Computed values

Within DD-r2SCAN, a C–Cu defect pair (C_O–Cu_i) in quartz (SiO2) [P3_221] (total magnetization (μB): 0 for q = +3, 1 for q = +2, metastable minimum for q = +2) (remark: the same atoms are lower as another defect; the pair isn't bound at some charges; an unsure charge correction) is found to have a mass-weighted displacement ΔQ between the charge states (+3/+2) of 9.96 amu^½ Å and a largest displacement of an atom between the charge states (+3/+2) of 1.18 Å. Within HSE06+D3(BJ), an S vacancy near the interface between amorphous HfO2 and monolayer MoS2, HfO2 on top (1.5 Å into monolayer MoS2 from interface 2, site bonded to 3 Mo) (remark: one site in one model; a broken-symmetry spin state; this method missed its lab check) is found to have a mass-weighted displacement ΔQ between the charge states (0/-1) of 1.7 amu^½ Å.